Simulation summary

Hf2Pd9Te in P4/mmm by r2SCAN → L* value 79, CIE a* -3, CIE 1976 b* coordinate -3, metric chroma C*ab 4
triclinic Cu13Ge2 in P-1 by r2SCAN → stiffness coefficient c24 -0.6 GPa, stiffness coefficient c25 -0.4 GPa, stiffness coefficient c26 -3.9 GPa, stiffness coefficient c34 -1.5 GPa, stiffness coefficient c35 -3.6 GPa, stiffness coefficient c36 23.2 GPa
Zr5NiSn3 in P63/mcm, 119Sn Mössbauer spectrum by r2SCAN → Sn isomer shift relative to CaSnO3 or SnO2 1.71 mm/s, QS(Sn) -0.92 mm/s, EFG Vzz (Sn) 9.99 ×10²¹ V/m², (Vxx − Vyy)/Vzz at the Sn site 0.85
Ir3Ga in I4/mmm by r2SCAN → plasma frequency 3.27 eV, vF,rms 3.48 ×10⁵ m/s, resistivity–mean free path product (ρλ) 19.1 ×10⁻¹⁶ Ω m², smallest principal plasma frequency 2.33 eV, Drude plasma energy (maximum over directions) 3.65 eV, resistivity × MFP along the best axis 15.8 ×10⁻¹⁶ Ω m²
orthorhombic LaPTe in Pnma by r²SCAN+rVV10 → solar absorptance αs (opaque) 63 %, daylight transmittance of a 10 nm film 37 %, hyperbolic bandwidth 0.00 eV, mean imaginary part of the interband dielectric function from 800 to 2500 nm 4.9
monoclinic GdCCl in C2/m by r²SCAN+rVV10 → heat of formation -1.50 eV atom⁻¹
AcAlI in P-3m1 by r²SCAN+rVV10 → N(EF) with SOC 0.31 per eV per atom
defect stannite ZnGa2Se4 in I-42m by r2SCAN → mh (∥ ab) 0.55 m0, effective mass of holes in the c direction 0.82 m0